DFT results

Task: estimate the r²SCAN+U+rVV10 result for monoclinic Fe4(C2O4)(PO4)2·2H2O (#14).
Answer: electrons per atom (filled shells, Fe 3d) 6.2, band centre from the valence band top (filled shells, Fe 3d) -3.24 eV, electrons per atom (filled shells, H 1s) 0.4, band centre from the valence band top (filled shells, H 1s) -8.64 eV, electrons per atom (filled shells, C 2p) 1.5 and band centre from the valence band top (filled shells, C 2p) -7.19 eV

Q: What does DFT-r2SCAN give for orthorhombic Sr2AgGa2 (#38)?
A: The electrons per atom (filled shells, Ag 4d) is 9.8, the band centre from the Fermi level (filled shells, Ag 4d) is -5.08 eV, the electrons per atom (filled shells, Ga 4s) is 1.5, the band centre from the Fermi level (filled shells, Ga 4s) is -5.85 eV, the electrons per atom (filled shells, Ga 4p) is 2.7 and the band centre from the Fermi level (filled shells, Ga 4p) is -1.48 eV.

Task: estimate the DFT-r2SCAN result for tetragonal HfPdAu (#107).
Answer: electrons per atom (filled shells, Hf 5d) 3.0, band centre from the Fermi level (filled shells, Hf 5d) -3.07 eV, electrons per atom (filled shells, Pd 4d) 9.2, band centre from the Fermi level (filled shells, Pd 4d) -3.42 eV, electrons per atom (filled shells, Au 5d) 9.5 and band centre from the Fermi level (filled shells, Au 5d) -5.40 eV

Task: estimate the DFT-r2SCAN result for monoclinic Cu5Ge2Se7 (#5).
Answer: electrons per atom (filled shells, Cu 3d) 9.7, band centre from the Fermi level (filled shells, Cu 3d) -2.17 eV, electrons per atom (filled shells, Ge 4s) 1.4, band centre from the Fermi level (filled shells, Ge 4s) -9.80 eV, electrons per atom (filled shells, Ge 4p) 2.2 and electrons per atom (filled shells, Se 4p) 4.6